## amorphous SiO2 film surface with an areal OH density of 4.1/nm², isopropoxodimethylaluminium adsorbed, 1.45 nm² surface unit cell, gas-phase pressure of 10 Pa
transition-state theory on optB88-vdW//r2SCAN+rVV10 results
remark: not checked against measurements; one patch of a glass that a learned potential made; the reference surface relaxed to a lower form; the slab has a lower form
log10(equilibrium coverage) of the molecularly adsorbed species at 250 °C, as a fraction of sites and with reactions neglected: 0.0

## a-Si3N4 slab terminated by NH2 (4.3 nm⁻²) and NH (4.3 nm⁻²), MoO2Cl2 adsorbed on a full inhibitor layer of 1,2,4-triazole (bound by triazole + NH2* → C2H2N3* + NH3; 3.4 per nm²), 1.16 nm² surface unit cell, gas-phase pressure of 10 Pa
transition-state theory on optB88-vdW//r2SCAN+rVV10 results
remark: not checked against measurements; one patch of a glass that a learned potential made; the slab has a lower form; with estimated vibrations
log10(equilibrium coverage) of the molecularly adsorbed species at 400 °C, as a fraction of sites and with reactions neglected: -4.0

## bare W(110), tetrakis(tert-butoxo)hafnium adsorbed on a full inhibitor layer of butanethiol (bound by BuSH → C4H9* + S* + ½ H2; 2.7 per nm²), less one molecule per cell,, 1.48 nm² cell, gas at 10 Pa
transition-state theory on r2SCAN+rVV10 results
remark: not checked against measurements; with estimated vibrations
log10(equilibrium coverage) of the molecularly adsorbed species at 250 °C, as a fraction of sites and with reactions neglected: -5.9